Simulation summary

r2SCAN gives NbPd (Pmma) (lattice fixed to that of VPd) a N(E) within ~0.2 eV of E_F of 0.743 states/eV per atom and a Fermi-surface average of v_F of 4.606 10⁵ m/s. r2SCAN predicts that Sr2OPo (P4/nmm) (+1.5% shear strain between [001] and [110]) has a ⟨d_NN⟩ of 2.671 Å, a shortest Po nearest-neighbour distance of 3.422 Å and a longest Po–X distance (X = first-shell neighbor) of 4.088 Å. r2SCAN+D3(BJ) predicts that Na2CdSnSe3S (P1) has a harmonic mean of the directional hole effective masses of 0.619 m0. PBEsol gives LuCuGa (P6₃/mmc) (remark: without LO-TO splitting) a highest Γ-point phonon frequency of 229 cm⁻¹. HISS predicts that YZrZn2 (Fm-3m) (remark: without LO-TO splitting) has a highest Γ-point phonon frequency of 195 cm⁻¹. optB88-vdW predicts that RbAg₂AuS₂ (C2/m) (biaxial ε_∥ = +0.8%, (010) plane) (remark: doubtful: it relaxed to a cell whose proportions differ from the given one's by over 8%) has a calculated E_gap of 1.67 eV. PBEsol gives MgTa₂O₆ (C2/m) a Hill-averaged shear modulus G_H of 48.14 GPa, a Young's modulus (Voigt–Reuss–Hill average) of 127.0 GPa, a ν (Hill average) of 0.319, a longitudinal acoustic velocity (polycrystalline average) of 5.013 km/s and a transverse elastic wave velocity in the polycrystal of 2.583 km/s. v2-sregTM gives Cu2HgPbSe2Te2 (Fmm2) a N(E) within ~0.2 eV of E_F of 0.294 states/eV per atom.